Simulation summary

## V_O with 2 N substituting for 2 adjacent O, near the amorphous ZrO2/amorphous Al2O3 interface, 0.1 Å into the a-Al2O3 from interface 1
HISS results
remark: one site in one model; a metastable level in HSE06; involves a charge at which two N have bonded as N2 or its anion; a nearby site is lower; a lower state of another sort isn't counted; the defect moves or rebonds away from this site; includes a wider rearrangement of the stack; the same calculation in HSE06 missed its lab check
trap energy E_T − E_V for the +2/+1 transition, with respect to the a-ZrO2 valence band: 4.36 eV

## vacant O site near the boundary between non-crystalline ZrO2 and non-crystalline SiO2, d = 5.6 Å from interface 2 into a-SiO2, local coordination 2 × Si
HSE06 hybrid DFT results
remark: one site in one model; a metastable level; includes a wider rearrangement of the stack; not converged with the cell's size; this method missed its lab check
trap energy E_T − E_V for the +2/+1 transition, with respect to the a-ZrO2 valence band: 3.05 eV
conduction band minimum of amorphous ZrO2 minus the (+2/+1) charge transition level: 2.01 eV
trap energy E_T − E_V for the +2/+1 transition, with respect to the a-SiO2 valence band: 3.56 eV
conduction band minimum of amorphous SiO2 minus the (+2/+1) charge transition level: 3.91 eV